Relaxed structures from a DFT study of a Ge dangling bond (backed by two Si and one Ge) near the interface of SiO2 on relaxed Si0.5Ge0.5(001)

They can include metastable forms and reference structures, such as a clean host or a free molecule. Learned potentials proposed many of the starting structures, and made any amorphous part.

A reaction's end (Ge47H4O72Si89, charge -1, net moment 1 μB), relaxed in r2SCAN:
212
Lattice="11.1006 0 0 0 11.1006 0 0.0499 0.6202 30.3851" pbc="T T T"
O 10.434 5.558 0.147
O 10.961 0.343 0.34
O 5.312 9.133 0.401
O 3.62 11.035 0.428
Ge 1.673 7.364 0.511
H 6.322 2.343 0.741
Si 4.677 4.871 0.734
Si 0.972 1.458 0.79
Si 6.631 6.319 0.758
Si 9.535 4.446 0.923
Si 9.918 10.279 0.862
Si 5.854 8.318 1.716
Si 2.759 0.338 1.787
Si 2.84 5.785 1.893
Si 8.177 0.205 1.978
Ge 0.111 8.596 1.962
Ge 10.995 3.029 2.108
Ge 5.548 3.114 2.074
Si 8.217 5.666 2.335
Ge 4.25 7.2 3.248
Ge 4.134 1.577 3.304
Si 1.47 4.39 3.306
Si 7.001 9.771 3.281
Si 1.57 9.926 3.299
Ge 9.579 1.562 3.43
Ge 9.746 7.193 3.372
Si 6.97 4.245 3.629
Ge 5.559 11.181 4.643
Ge 0.048 0.144 4.678
Si 2.809 3.008 4.705
Ge 0.047 5.722 4.724
Si 2.876 8.561 4.703
Ge 5.516 5.722 4.781
Si 8.371 8.547 4.765
Si 8.354 2.926 4.928
Ge 1.441 1.584 6.091
Ge 1.477 7.144 6.092
Ge 7.005 7.117 6.136
Si 4.172 9.905 6.124
Si 9.74 9.904 6.124
Ge 6.944 1.473 6.155
Si 4.121 4.35 6.151
Si 9.747 4.361 6.166
Si 2.796 0.157 7.487
Ge 0.051 2.989 7.521
Ge 5.558 2.967 7.508
Si 2.774 5.71 7.516
Si 8.357 5.699 7.521
Ge 0.048 8.54 7.506
Ge 5.593 8.562 7.507
Si 8.361 11.222 7.523
Ge 4.142 1.561 8.906
Ge 9.717 1.561 8.891
Si 1.44 4.348 8.916
Si 6.998 4.324 8.895
Ge 4.162 7.125 8.876
Ge 9.711 7.119 8.899
Si 1.457 9.9 8.903
Si 6.998 9.895 8.917
Si 2.804 2.996 10.284
Si 8.368 2.969 10.275
Ge 5.567 5.694 10.26
Ge 11.106 5.681 10.29
Si 2.812 8.526 10.281
Si 8.334 8.528 10.278
Ge 0.04 11.255 10.295
Ge 5.591 11.263 10.295
Si 9.694 9.883 11.64
Ge 1.459 1.598 11.694
Ge 7.014 1.591 11.696
Si 4.158 4.349 11.667
Si 9.702 4.314 11.687
Ge 1.446 7.082 11.662
Ge 6.971 7.111 11.668
Si 4.18 9.886 11.66
Si 8.318 5.675 13.032
Ge 11.079 8.487 12.987
Si 2.85 11.265 13.029
Ge 0.038 3.007 13.112
Ge 5.608 3.059 13.059
Si 2.778 5.649 13.078
Ge 5.548 8.513 13.078
Si 8.374 11.244 13.055
Si 1.396 9.886 14.27
Ge 4.262 1.588 14.421
Ge 9.714 7.011 14.41
Si 7.033 9.847 14.414
Ge 9.71 1.579 14.471
Si 6.943 4.452 14.517
Ge 4.078 7.094 14.463
Si 1.459 4.322 14.565
Si 2.627 8.522 15.728
Si 8.324 3.033 15.805
Si 8.389 8.465 15.773
Ge 0.083 11.216 15.773
Ge 5.717 11.243 15.809
Si 2.826 2.868 15.898
Ge 0.057 5.746 15.964
Ge 5.51 5.841 15.961
Ge 3.752 10.256 16.864
Si 2.009 0.845 16.973
Si 10.194 9.409 16.959
Si 0.837 7.758 17.096
Si 7.132 1.56 17.155
Si 4.216 4.264 17.248
Ge 9.819 4.162 17.324
Si 6.951 7.315 17.262
H 10.81 3.095 17.815
O 8.351 0.922 18.091
O 7.625 6.196 18.23
O 6.375 8.457 18.311
H 3.94 9.877 18.326
Si 5.492 2.634 18.405
O 3.262 5.064 18.376
O 9.8 9.844 18.509
O 1.823 0.733 18.637
O 4.319 1.561 18.83
O 1.058 7.655 18.75
Si 8.796 5.461 19.059
Si 8.903 10.994 19.208
O 0.859 5.189 19.541
Si 2.879 1.542 19.563
O 2.201 2.991 19.638
Si 2.34 4.572 19.617
O 9.823 6.614 19.591
O 6.185 3.097 19.8
Si 0.321 6.691 19.822
Si 6.547 9.076 19.798
O 7.588 10.306 19.865
O 9.83 0.663 20.314
O 5.104 9.602 20.346
O 8.106 4.779 20.37
Si 6.67 4.203 20.855
O 5.534 5.355 20.898
O 7.055 7.937 20.856
O 3.15 1.006 21.049
O 2.948 4.986 21.048
O 3.873 7.398 21.088
O 0.642 7.147 21.334
Si 4.168 5.881 21.566
Si 4.308 8.879 21.568
Si 10.397 11.39 21.792
O 3.013 9.706 22.035
O 9.879 9.883 22.029
O 0.901 11.374 22.029
Si 2.498 11.235 22.232
O 6.824 3.461 22.27
Si 6.823 7.907 22.463
O 5.409 8.669 22.764
O 9.766 1.281 22.889
Si 0.509 6.89 22.921
O 6.82 6.396 23.018
O 4.185 5.769 23.178
O 10.954 5.456 23.266
O 7.997 8.621 23.261
Si 9.513 9.091 23.377
O 1.942 7.013 23.637
O 10.621 7.962 23.592
O 3.031 0.626 23.675
Si 6.495 3.024 23.786
O 5.096 2.237 23.891
Si 9.22 1.961 24.245
O 9.721 3.47 24.239
O 7.609 1.961 24.264
Si 3.186 6.284 24.35
Si 10.062 4.993 24.535
Si 7.113 5.884 24.535
Si 4.006 1.384 24.73
O 6.516 4.382 24.685
O 8.713 5.861 24.705
O 9.499 10.013 24.666
O 2.744 5.008 25.216
O 3.907 7.36 25.303
O 3.104 2.443 25.536
O 9.745 1.256 25.602
O 6.478 6.936 25.59
O 4.7 11.489 25.809
O 10.884 5.133 25.909
Si 10.09 10.809 25.904
O 0.595 10.614 25.998
Si 3.155 3.867 26.276
Si 5.15 7.537 26.326
O 5.23 9.096 26.733
O 4.586 4.154 26.961
Si 4.475 10.493 27.091
O 2.872 10.269 27.22
O 9.434 10.233 27.264
Si 1.409 10.89 27.38
O 2.12 3.849 27.485
Si 10.608 5.039 27.497
O 1.338 1.371 27.647
O 4.929 6.662 27.668
O 9.105 5.552 27.827
O 10.779 3.503 28.026
Si 5.147 5.118 28.132
O 0.581 6.019 28.222
Si 1.147 2.84 28.264
O 6.704 4.71 28.253
O 4.969 11.073 28.515
Si 10.153 9.678 28.608
O 0.613 10.155 28.58
O 10.216 8.077 28.723
Si 7.973 5.389 28.974
Si 0.174 7.042 29.42
O 4.424 4.949 29.57
O 7.444 6.79 29.645
O 1.553 2.815 29.815
O 9.343 10.267 29.862
O 8.589 4.438 30.148
Si 5.139 11.254 30.164
Ge 7.097 1.637 30.324
H 2.749 8.976 30.353

A reaction's end (Ge47H4O72Si89, charge -1, net moment 1 μB), relaxed in r2SCAN:
212
Lattice="11.1006 0 0 0 11.1006 0 0.0499 0.6202 30.3851" pbc="T T T"
O 10.482 5.531 0.135
O 10.984 0.353 0.345
O 5.442 9.255 0.402
Ge 1.741 7.312 0.494
O 3.476 10.888 0.46
Si 4.73 4.77 0.739
Si 6.625 6.325 0.746
Si 0.985 1.476 0.812
H 7.792 0.795 0.86
Si 9.531 4.462 0.907
Si 10.017 10.234 0.865
Si 5.867 8.342 1.694
Si 2.72 0.32 1.844
Ge 5.67 2.881 1.878
Si 2.892 5.74 1.896
Ge 0.176 8.535 1.958
Ge 10.998 3.055 2.104
Si 8.403 0.096 2.2
Si 8.206 5.663 2.326
Ge 4.261 7.21 3.233
Ge 4.145 1.614 3.284
Si 1.477 4.398 3.319
Si 6.964 9.755 3.317
Si 1.558 9.908 3.332
Ge 9.745 7.183 3.365
Ge 9.673 1.615 3.526
Si 6.942 4.155 3.527
Ge 0.076 0.127 4.741
Ge 5.53 0.107 4.652
Si 2.801 3.002 4.712
Ge 0.048 5.725 4.734
Ge 5.536 5.681 4.73
Si 2.886 8.543 4.714
Si 8.386 8.546 4.767
Si 8.333 2.946 4.937
Ge 1.468 1.58 6.125
Si 4.126 4.347 6.142
Ge 1.484 7.137 6.106
Ge 7.015 7.086 6.11
Si 4.179 9.892 6.133
Ge 6.949 1.469 6.163
Si 9.746 4.359 6.173
Si 9.738 9.894 6.15
Ge 0.052 2.98 7.527
Ge 5.558 2.965 7.506
Si 2.782 5.697 7.517
Si 8.361 5.692 7.526
Ge 0.051 8.53 7.52
Ge 5.599 8.531 7.495
Si 2.815 11.247 7.509
Si 8.36 11.216 7.536
Ge 4.153 1.558 8.917
Ge 9.718 1.555 8.9
Si 1.447 4.338 8.916
Si 7.003 4.315 8.896
Ge 4.162 7.114 8.879
Ge 9.71 7.111 8.909
Si 1.462 9.892 8.912
Si 7 9.873 8.912
Si 2.804 2.987 10.285
Si 8.365 2.966 10.277
Ge 5.569 5.683 10.261
Ge 11.109 5.668 10.289
Si 2.816 8.515 10.282
Si 8.337 8.521 10.279
Ge 0.042 11.245 10.3
Ge 5.598 11.246 10.293
Si 9.693 9.874 11.644
Ge 1.463 1.59 11.697
Ge 7.022 1.577 11.696
Si 4.156 4.339 11.667
Si 9.7 4.306 11.688
Ge 1.448 7.072 11.662
Ge 6.975 7.101 11.668
Si 4.181 9.877 11.661
Si 8.319 5.665 13.029
Ge 11.077 8.477 12.985
Si 2.852 11.255 13.026
Ge 0.039 3.002 13.108
Ge 5.611 3.049 13.052
Si 2.777 5.638 13.075
Ge 5.547 8.504 13.076
Si 8.377 11.233 13.056
Si 1.395 9.878 14.265
Ge 4.262 1.581 14.418
Ge 9.711 7.002 14.41
Si 7.032 9.84 14.414
Ge 9.71 1.573 14.469
Si 6.943 4.444 14.512
Ge 4.074 7.087 14.458
Si 1.458 4.315 14.565
Si 2.625 8.516 15.723
Si 8.322 3.028 15.801
Si 8.387 8.459 15.772
Ge 0.084 11.21 15.767
Ge 5.716 11.237 15.807
Si 2.825 2.86 15.893
Ge 0.057 5.74 15.962
Ge 5.508 5.833 15.952
Ge 3.75 10.25 16.859
Si 2.009 0.838 16.969
Si 10.192 9.406 16.956
Si 0.835 7.754 17.093
Si 7.128 1.558 17.152
Si 4.212 4.261 17.24
Ge 9.816 4.156 17.321
Si 6.945 7.309 17.256
H 10.803 3.09 17.818
O 8.348 0.925 18.092
O 7.616 6.191 18.227
O 6.365 8.45 18.307
H 3.935 9.87 18.322
Si 5.487 2.636 18.401
O 3.257 5.064 18.367
O 9.798 9.846 18.506
O 1.822 0.728 18.635
O 1.055 7.654 18.748
O 4.318 1.559 18.83
Si 8.79 5.457 19.053
Si 8.897 10.992 19.205
O 0.853 5.187 19.537
Si 2.876 1.543 19.557
O 2.195 2.991 19.626
Si 2.335 4.572 19.607
O 9.816 6.612 19.583
O 6.172 3.107 19.798
Si 0.313 6.689 19.815
Si 6.538 9.074 19.79
O 7.581 10.302 19.857
O 9.817 0.66 20.319
O 5.095 9.602 20.339
O 8.1 4.782 20.369
Si 6.66 4.214 20.849
O 5.529 5.371 20.896
O 7.045 7.939 20.853
O 3.143 1.016 21.049
O 2.944 4.984 21.039
O 3.853 7.405 21.085
O 0.629 7.143 21.331
Si 4.157 5.888 21.559
Si 4.295 8.885 21.561
Si 10.387 11.391 21.796
O 3.005 9.717 22.034
O 9.884 9.88 22.037
O 0.891 11.389 22.03
Si 2.489 11.246 22.229
O 6.806 3.475 22.268
Si 6.812 7.916 22.459
O 5.394 8.671 22.758
O 9.745 1.27 22.898
Si 0.492 6.885 22.916
O 6.819 6.407 23.02
O 4.169 5.777 23.173
O 10.944 5.446 23.261
O 7.978 8.643 23.257
Si 9.501 9.089 23.38
O 1.923 7.021 23.634
O 10.593 7.944 23.59
O 3.016 0.639 23.676
Si 6.475 3.041 23.783
O 5.072 2.261 23.893
Si 9.192 1.959 24.246
O 9.7 3.465 24.239
O 7.581 1.968 24.259
Si 3.176 6.305 24.343
Si 10.051 4.987 24.532
Si 7.108 5.898 24.537
Si 3.983 1.407 24.728
O 6.505 4.397 24.686
O 8.708 5.863 24.714
O 9.493 9.998 24.68
O 2.739 5.043 25.232
O 3.904 7.397 25.276
O 3.077 2.47 25.528
O 9.696 1.252 25.611
O 6.471 6.958 25.587
O 4.673 11.518 25.818
O 10.887 5.114 25.9
Si 10.063 10.811 25.914
O 0.57 10.644 26.012
Si 3.151 3.89 26.276
Si 5.138 7.567 26.31
O 5.216 9.125 26.733
O 4.593 4.166 26.945
Si 4.446 10.514 27.091
O 2.846 10.274 27.213
O 9.413 10.228 27.278
Si 1.391 10.911 27.389
O 2.137 3.866 27.504
Si 10.622 5.06 27.489
O 4.899 6.688 27.646
O 1.339 1.391 27.667
O 9.124 5.588 27.815
O 10.799 3.537 28.059
Si 5.148 5.149 28.105
O 6.715 4.772 28.202
O 0.594 6.064 28.184
Si 1.164 2.862 28.286
O 4.91 11.102 28.527
Si 10.139 9.692 28.626
O 0.597 10.174 28.59
O 10.214 8.096 28.779
Si 7.982 5.428 28.949
Si 0.197 7.048 29.416
O 4.437 4.965 29.544
O 7.45 6.818 29.636
O 1.581 2.825 29.836
O 9.341 10.308 29.882
O 8.593 4.464 30.118
Si 5.022 11.319 30.175
Ge 6.58 2.129 30.307
H 2.811 8.932 30.339

A reaction's end (Ge47H4O72Si89, charge -1, net moment 1 μB), relaxed in r2SCAN:
212
Lattice="11.1006 0 0 0 11.1006 0 0.0499 0.6202 30.3851" pbc="T T T"
O 10.433 5.538 0.124
O 10.952 0.37 0.329
O 5.365 9.186 0.417
O 3.527 10.969 0.447
Ge 6.638 1.164 0.543
Ge 1.683 7.33 0.507
Si 4.697 4.787 0.719
Si 0.962 1.479 0.812
Si 6.615 6.306 0.753
Si 9.928 10.284 0.827
Si 9.52 4.451 0.919
Si 5.849 8.307 1.725
Si 2.71 0.329 1.834
Ge 5.624 2.937 1.937
Si 2.854 5.743 1.894
Ge 0.102 8.577 1.947
Si 8.232 0.168 2.064
Ge 10.975 3.042 2.121
Si 8.195 5.655 2.335
Ge 4.236 7.187 3.246
Ge 4.122 1.592 3.308
Si 1.46 4.387 3.322
Si 6.98 9.742 3.314
Si 1.54 9.903 3.313
Ge 9.73 7.18 3.37
Ge 9.598 1.575 3.477
Si 6.94 4.17 3.565
Ge 0.041 0.124 4.709
Si 2.784 2.999 4.719
Ge 0.037 5.72 4.734
Si 2.861 8.539 4.707
Ge 5.533 11.179 4.655
Ge 5.512 5.676 4.75
Si 8.369 8.527 4.779
Si 8.326 2.923 4.937
Ge 1.435 1.569 6.109
Ge 1.468 7.133 6.107
Ge 6.994 7.079 6.122
Si 4.157 9.884 6.129
Si 9.725 9.887 6.145
Ge 6.935 1.459 6.168
Si 4.107 4.337 6.155
Si 9.731 4.351 6.17
Ge 0.038 2.977 7.524
Ge 5.546 2.957 7.51
Si 2.765 5.694 7.517
Si 8.347 5.685 7.525
Ge 0.038 8.529 7.518
Ge 5.581 8.53 7.497
Si 2.79 11.239 7.494
Si 8.349 11.208 7.531
Ge 4.131 1.549 8.91
Ge 9.705 1.548 8.897
Si 1.435 4.333 8.916
Si 6.992 4.31 8.898
Ge 4.148 7.109 8.881
Ge 9.698 7.105 8.906
Si 1.451 9.887 8.911
Si 6.989 9.869 8.91
Si 2.794 2.986 10.281
Si 8.358 2.961 10.272
Ge 5.559 5.678 10.258
Ge 11.1 5.664 10.287
Si 2.804 8.515 10.28
Si 8.326 8.517 10.275
Ge 0.034 11.241 10.295
Ge 5.584 11.242 10.284
Si 9.684 9.871 11.638
Ge 1.456 1.586 11.692
Ge 7.01 1.573 11.688
Si 4.146 4.336 11.664
Si 9.692 4.302 11.685
Ge 1.44 7.069 11.66
Ge 6.966 7.097 11.664
Si 4.172 9.875 11.657
Ge 5.604 3.05 13.049
Si 8.312 5.663 13.023
Ge 11.071 8.478 12.98
Si 8.369 11.232 13.049
Si 2.846 11.253 13.021
Ge 0.035 3 13.104
Si 2.773 5.636 13.073
Ge 5.543 8.504 13.072
Si 1.391 9.877 14.261
Ge 4.256 1.58 14.415
Ge 9.705 7 14.404
Si 7.027 9.84 14.411
Ge 9.706 1.57 14.464
Si 6.939 4.445 14.509
Ge 4.073 7.085 14.456
Si 1.456 4.312 14.562
Si 2.623 8.516 15.718
Si 8.32 3.029 15.795
Si 8.385 8.46 15.767
Ge 0.083 11.211 15.765
Ge 5.713 11.239 15.806
Si 2.824 2.863 15.894
Ge 0.054 5.739 15.954
Ge 5.512 5.835 15.954
Si 10.193 9.403 16.949
Ge 3.747 10.249 16.858
Si 2.008 0.841 16.971
Si 7.133 1.558 17.148
Si 0.835 7.751 17.085
Si 4.221 4.258 17.24
Ge 9.816 4.157 17.314
Si 6.951 7.313 17.261
H 10.804 3.091 17.813
O 8.36 0.924 18.08
O 7.626 6.201 18.237
O 6.376 8.456 18.315
H 3.932 9.863 18.32
Si 5.495 2.632 18.403
O 3.278 5.063 18.376
O 9.799 9.837 18.501
O 1.825 0.736 18.639
O 1.057 7.649 18.741
O 4.327 1.551 18.826
Si 8.798 5.454 19.054
Si 8.909 10.995 19.194
O 0.87 5.181 19.537
Si 2.888 1.541 19.558
O 2.22 2.993 19.644
Si 2.355 4.574 19.616
O 9.828 6.599 19.599
O 6.164 3.102 19.81
Si 0.327 6.682 19.813
Si 6.55 9.087 19.794
O 7.591 10.317 19.859
O 9.843 0.664 20.297
O 5.107 9.614 20.347
O 8.107 4.769 20.366
Si 6.669 4.206 20.855
O 5.546 5.371 20.913
O 7.062 7.959 20.864
O 3.159 1.011 21.049
O 2.958 4.997 21.049
O 3.88 7.412 21.099
O 0.661 7.136 21.326
Si 4.175 5.894 21.571
Si 4.312 8.896 21.57
Si 10.404 11.394 21.776
O 3.016 9.719 22.044
O 9.906 9.878 22.004
O 0.905 11.398 22.042
Si 2.504 11.25 22.235
O 6.821 3.472 22.278
Si 6.831 7.941 22.469
O 5.412 8.695 22.77
O 9.741 1.272 22.869
Si 0.524 6.889 22.912
O 6.835 6.431 23.029
O 4.186 5.784 23.187
O 10.992 5.448 23.275
O 7.998 8.672 23.267
Si 9.53 9.099 23.355
O 1.949 7.048 23.642
O 10.605 7.94 23.568
O 3.043 0.643 23.679
Si 6.5 3.048 23.798
O 5.094 2.275 23.924
Si 9.216 1.966 24.225
O 9.706 3.478 24.197
O 7.604 1.973 24.277
Si 3.194 6.318 24.354
Si 10.071 4.99 24.524
Si 7.135 5.914 24.54
O 9.576 10.025 24.641
Si 3.996 1.417 24.74
O 6.537 4.411 24.692
O 8.736 5.88 24.704
O 2.735 5.056 25.235
O 3.929 7.397 25.298
O 3.073 2.475 25.529
O 9.764 1.271 25.581
O 6.502 6.973 25.598
O 4.681 11.531 25.842
O 10.881 5.087 25.91
Si 10.132 10.829 25.885
O 0.637 10.656 26.018
Si 3.143 3.897 26.274
Si 5.168 7.572 26.326
O 5.239 9.132 26.763
O 4.589 4.172 26.936
Si 4.487 10.532 27.121
O 9.455 10.238 27.232
O 2.893 10.297 27.3
Si 1.423 10.917 27.417
O 2.132 3.873 27.506
Si 10.605 5.043 27.497
O 1.356 1.394 27.696
O 4.944 6.684 27.659
O 9.1 5.552 27.822
O 10.793 3.523 28.07
Si 5.146 5.135 28.11
O 6.698 4.708 28.25
O 0.569 6.055 28.19
Si 1.167 2.869 28.3
O 5.005 11.141 28.545
Si 10.144 9.696 28.595
O 0.607 10.165 28.593
O 10.197 8.1 28.753
Si 7.968 5.394 28.968
Si 0.165 7.049 29.413
O 4.404 4.962 29.535
O 7.435 6.791 29.64
H 7.404 2.292 29.683
O 9.319 10.326 29.824
O 1.577 2.843 29.851
O 8.576 4.436 30.142
Si 5.046 11.265 30.193
H 2.758 8.945 30.351

A reaction's end (Ge47H4O72Si89, charge -1, net moment 1 μB), relaxed in r2SCAN:
212
Lattice="11.1006 0 0 0 11.1006 0 0.0499 0.6202 30.3851" pbc="T T T"
H 5.678 0.469 0.144
O 10.412 5.525 0.116
Ge 7.15 1.668 0.24
O 10.97 0.378 0.315
O 5.318 9.112 0.395
O 3.349 10.813 0.434
Ge 1.68 7.323 0.517
Si 0.968 1.488 0.817
Si 4.728 4.788 0.757
Si 6.637 6.312 0.781
Si 9.933 10.314 0.854
Si 9.533 4.46 0.968
Si 5.868 8.312 1.743
Si 2.677 0.31 1.866
Ge 5.741 2.957 1.931
Si 2.881 5.76 1.905
Si 8.264 0.297 2.036
Ge 0.117 8.599 1.955
Ge 11.006 3.055 2.139
Si 8.212 5.677 2.369
Ge 4.186 1.596 3.248
Si 1.49 4.407 3.329
Ge 4.258 7.205 3.264
Si 7.008 9.824 3.263
Ge 9.756 7.204 3.381
Si 1.536 9.908 3.355
Ge 9.645 1.59 3.515
Si 6.947 4.207 3.606
Ge 5.556 0.101 4.646
Si 2.832 2.999 4.687
Ge 0.06 5.737 4.743
Si 2.884 8.554 4.725
Si 8.38 8.578 4.75
Ge 0.067 0.144 4.751
Ge 5.532 5.714 4.785
Si 8.352 2.948 4.95
Ge 1.482 1.593 6.112
Ge 1.489 7.147 6.119
Ge 7.021 7.13 6.123
Si 4.185 9.909 6.131
Ge 6.954 1.478 6.169
Si 4.124 4.346 6.154
Si 9.753 4.373 6.182
Si 9.733 9.905 6.155
Si 2.819 0.158 7.502
Ge 0.066 2.995 7.524
Ge 5.564 2.973 7.512
Si 2.782 5.7 7.523
Si 8.365 5.716 7.523
Ge 0.049 8.543 7.523
Ge 5.601 8.557 7.507
Si 8.361 11.226 7.54
Ge 4.154 1.566 8.919
Ge 9.726 1.565 8.895
Si 1.452 4.347 8.926
Si 7.01 4.332 8.893
Ge 4.166 7.123 8.878
Ge 9.713 7.123 8.915
Si 1.468 9.904 8.909
Si 7.004 9.89 8.923
Si 2.809 2.998 10.286
Si 8.374 2.978 10.267
Ge 5.573 5.692 10.258
Ge 11.111 5.676 10.292
Si 2.817 8.526 10.276
Si 8.339 8.531 10.281
Ge 0.048 11.255 10.295
Ge 5.598 11.259 10.296
Si 9.698 9.885 11.64
Ge 1.467 1.597 11.695
Ge 7.026 1.591 11.689
Si 9.701 4.315 11.687
Si 4.159 4.351 11.666
Ge 1.451 7.082 11.659
Ge 6.978 7.108 11.667
Si 4.181 9.886 11.658
Ge 5.614 3.061 13.048
Si 8.32 5.671 13.027
Ge 11.08 8.487 12.98
Si 8.38 11.243 13.047
Si 2.852 11.259 13.022
Ge 0.041 3.01 13.104
Si 2.78 5.646 13.071
Ge 5.549 8.513 13.071
Si 1.396 9.883 14.263
Ge 4.264 1.589 14.41
Ge 9.713 7.01 14.405
Si 7.035 9.848 14.406
Ge 9.712 1.58 14.463
Si 6.944 4.452 14.511
Ge 4.076 7.096 14.455
Si 1.46 4.323 14.559
Si 2.625 8.521 15.722
Si 8.324 3.033 15.796
Si 8.388 8.466 15.766
Ge 0.083 11.215 15.762
Ge 5.717 11.244 15.797
Si 2.824 2.867 15.886
Ge 5.508 5.839 15.949
Ge 0.059 5.746 15.957
Ge 3.752 10.257 16.852
Si 2.009 0.843 16.961
Si 10.194 9.409 16.952
Si 7.128 1.561 17.142
Si 0.837 7.758 17.094
Si 4.211 4.264 17.233
Si 6.946 7.313 17.249
Ge 9.818 4.161 17.314
H 10.805 3.097 17.816
O 8.342 0.925 18.09
O 7.621 6.201 18.225
O 6.363 8.452 18.303
H 3.939 9.88 18.317
Si 5.486 2.638 18.386
O 3.259 5.059 18.371
O 9.797 9.847 18.503
O 1.822 0.728 18.628
O 4.319 1.563 18.824
O 1.055 7.653 18.752
Si 8.793 5.46 19.047
Si 8.894 10.992 19.198
O 0.854 5.185 19.54
Si 2.877 1.54 19.55
O 2.193 2.985 19.635
Si 2.335 4.566 19.608
O 9.818 6.612 19.589
O 6.171 3.109 19.786
Si 0.315 6.687 19.817
Si 6.539 9.071 19.786
O 7.582 10.299 19.859
O 9.813 0.659 20.315
O 5.098 9.597 20.345
O 8.099 4.782 20.363
Si 6.659 4.214 20.835
O 7.047 7.931 20.846
O 5.528 5.373 20.888
O 3.148 1.003 21.039
O 2.943 4.977 21.043
O 3.848 7.399 21.087
O 0.629 7.133 21.337
Si 4.157 5.882 21.555
Si 4.3 8.876 21.563
Si 10.388 11.383 21.785
O 3.013 9.71 22.044
O 9.881 9.874 22.03
O 0.892 11.374 22.015
Si 2.489 11.238 22.218
O 6.796 3.473 22.255
Si 6.818 7.899 22.451
O 5.4 8.652 22.759
O 9.76 1.264 22.896
Si 0.497 6.881 22.922
O 6.829 6.388 23.012
O 4.177 5.768 23.171
O 10.951 5.445 23.283
O 7.987 8.618 23.252
Si 9.504 9.083 23.373
O 1.93 7.009 23.64
O 10.607 7.951 23.598
O 3.003 0.642 23.669
Si 6.473 3.031 23.766
O 5.068 2.255 23.887
O 7.575 1.95 24.231
Si 9.186 1.952 24.233
O 9.686 3.461 24.228
Si 3.179 6.281 24.341
Si 10.051 4.976 24.543
Si 7.115 5.881 24.528
Si 3.979 1.398 24.716
O 6.513 4.38 24.68
O 8.712 5.858 24.725
O 9.479 10.002 24.668
O 2.743 5.01 25.22
O 3.901 7.356 25.297
O 9.673 1.255 25.609
O 3.091 2.447 25.55
O 6.476 6.937 25.58
O 4.67 11.489 25.796
O 10.872 5.078 25.923
Si 10.044 10.813 25.904
O 0.552 10.663 25.996
Si 3.157 3.876 26.282
Si 5.147 7.529 26.312
O 5.215 9.095 26.72
O 4.593 4.161 26.961
Si 4.415 10.467 27.038
O 2.821 10.229 27.166
O 9.403 10.221 27.265
Si 1.378 10.898 27.372
O 2.134 3.859 27.504
Si 10.619 5.021 27.514
O 1.382 1.372 27.682
O 4.939 6.67 27.665
O 9.115 5.522 27.86
O 10.808 3.499 28.083
Si 5.148 5.126 28.136
O 0.576 6.043 28.202
Si 1.184 2.842 28.301
O 6.707 4.715 28.271
O 4.852 11.044 28.505
Si 10.126 9.688 28.617
O 0.588 10.16 28.571
O 10.193 8.09 28.762
Si 7.976 5.39 28.995
Si 0.162 7.04 29.421
O 4.422 4.965 29.567
O 7.465 6.788 29.668
O 1.609 2.82 29.848
O 9.327 10.316 29.86
Si 4.811 11.081 30.129
O 8.568 4.417 30.192
H 2.747 8.911 30.304
